Calculated properties

At the r2SCAN+U level, monoclinic MoGa3O6 (No. 11) shows a shear modulus of 65 GPa and a Young's modulus of 174 GPa.

According to r²SCAN, the (10-11) surface of rhombohedral NiCo3Ta2 (No. 166) has a surface energy of 2.77 J/m2.

At the r²SCAN level, Mo3Fe10Al20Si6 (I4/mmm) shows a density of 5.09 g/cm³, an energy above competing phases of 23 meV/atom, a cohesive energy of 4.47 eV/atom and a states at Fermi level of 0.07 per eV per atom.

At the r2SCAN+U level, rhombohedral RhFeO3 (No. 161) shows a largest atomic moment of 3.88 μB, a magnetisation of 0.00 T and a lead of parallel spins over the best other order of -123.4 meV per magnetic atom.

According to r2SCAN+rVV10, monoclinic OsSb2O7 (No. 15) has a formation energy of -1.38 eV/atom.

At the r2SCAN+U+rVV10 level, orthorhombic H3O2Fe2As4F25 (No. 26) shows a volume of 12.0 Å³/atom.

According to r²SCAN, MgNb2N4 (P4122) has a density of 5.35 g/cm³, an energy above competing phases of 175 meV/atom and a cohesive energy of 5.83 eV/atom.

At the r2SCAN+rVV10 level, orthorhombic InZnAg2 (No. 59) shows a volume of 17.4 Å³/atom.

At the r²SCAN level, orthorhombic PdNiCa2NH (No. 47) shows a volume of 15.0 Å³/atom.

According to HSE06, scheelite-type MoPbO4 has a calculated least direct gap of 3.88 eV.

According to r²SCAN, orthorhombic MoCu3O3 (No. 65) has a density of 6.27 g/cm³, an energy above competing phases of 42 meV/atom, a cohesive energy of 4.84 eV/atom and a states at Fermi level of 0.19 per eV per atom.

According to r2SCAN+rVV10, tetragonal RaTe3 (No. 138) has a formation energy of -0.99 eV/atom.

At the r²SCAN level, tetragonal HgCsF2 (No. 123) shows a volume of 27.5 Å³/atom.

According to r²SCAN, CuW2O6 (P1) has a formation energy of -2.01 eV/atom.

According to r²SCAN, monoclinic La2Ba3Sb4 (No. 11) has a calculated band gap of 0.51 eV.

According to r²SCAN, cubic CoAlB3O8H (No. 215) has a magnetic moment of 0.00 μB/atom.